| Formula | Symmetry | Case | Functional | E_f [eV/atom] |
|---|---|---|---|---|
| MnGe2Te4 | R-3m | - | r2SCAN+U+rVV10 | -0.18 |
| MgZn2S3 | Cmc21 | - | r2SCAN meta-GGA | -1.20 |
| YbAu2In | Fm-3m | - | DFT (PBEsol) | -0.65 |
| Ti3GaN | Pm-3m | - | r2SCAN meta-GGA | -1.06 |
| Ba2SrPd | Immm | - | r2SCAN meta-GGA | -0.37 |
| Sr2InTaO6 | I4/m | - | r2SCAN meta-GGA | -2.98 |
| BaMg2O3 | Immm | spin-restricted | r2SCAN meta-GGA | -2.85 |
| CuPt-ordered InGaP2 | R3m | - | r2SCAN+rVV10 | -0.39 |